First-principles data

NbK2Cl2Br4 (space group C2/m), at 0.5 GPa; PBEsol+DMFT; largest lasting moment of a d shell in the paramagnet 0.924 μB; largest instantaneous moment of a d shell 1.645 μB
Bi2SnCd (space group Pmmn); revTPSS; density of states within about 0.2 eV of the Fermi level 0.500 states/eV per atom
SnHf2S4Se2 (space group P3m1), (0001) biaxial strain, ε = +0.75%; LDA; volume 22.3 Å³ per atom
chalcopyrite magnesium silicon phosphide (space group I-42d), -0.5% uniaxial deformation along [100]; PET-OMAD-S (machine-learned potential); energy relative to the unstrained cell 0.074 meV/atom; uniaxial stress, positive in tension -0.276 GPa
ZrPbS3 (space group Pm-3m); LDA (VWN) (remark: doubtful); hole mass (harmonic mean over directions) 0.774 m_e
LiTiNO (space group Pmmn); PET-OMAD-S (machine-learned potential); shear modulus (Hill average) 107.6 GPa; Young's modulus (Hill average) 262.0 GPa; Poisson's ratio (Hill average) 0.218; longitudinal speed of sound in a polycrystal 8.711 km/s; transverse speed of sound in a polycrystal 5.231 km/s; elastic Debye temperature 829.5 K
CoIr9Ru2 (space group P4/mmm), (100) biaxial strain, ε = +0.5%; PBEsol; lattice constant c 11.43 Å; density 20.06 g/cm³; mean distance to the nearest neighbour 2.672 Å; shortest distance from Co to its first shell of neighbours 2.667 Å; longest distance from Co to its first shell of neighbours 2.685 Å; strain normal to the (100) plane -0.393 %
Hg2Zn3MgTe6 (space group C2), (001) biaxial strain, ε = -0.8%; HSE06; calculated band gap 1.52 eV
Mg2CdZnS4 (space group Cm), at 6 GPa; r²SCAN; mean electron effective mass 0.23 electron masses
CdAgPS4 (space group I-4); HSE06; calculated band gap 3.10 eV
Sc5GeS4 (space group I4/m); r²SCAN; lattice constant a 8.357 Å; lattice constant c 5.285 Å; density 3.830 g/cm³; mean distance to the nearest neighbour 2.631 Å
Sb3As5O14 (space group P-1); HSE06; calculated band gap 3.43 eV
GaAuOS (space group P21/c); PBEsol; onset of strong absorption (10 per μm) 2.758 eV; reflectance at 589 nm 24.28 %; refractive index at 589 nm 2.942; extinction coefficient at 589 nm 0.046; refractive index at 193 nm 1.692; extinction coefficient at 193 nm 1.727
TiCo (space group Pm-3m), -3.6% uniaxial strain along [111]; PBEsol (remark: doubtful); net magnetic moment 0.32 μB per atom
WNb4 (space group I4/m); HSE06; density of states within about 0.2 eV of the Fermi level 1.007 states/eV per atom
CsO2Cl (space group Cmcm), (100) in-plane biaxial strain of +3%, no out-of-plane cell relaxation; HSE06; mean distance to the nearest neighbour 1.971 Å; shortest distance from Cs to its first shell of neighbours 3.227 Å; longest distance from Cs to its first shell of neighbours 3.439 Å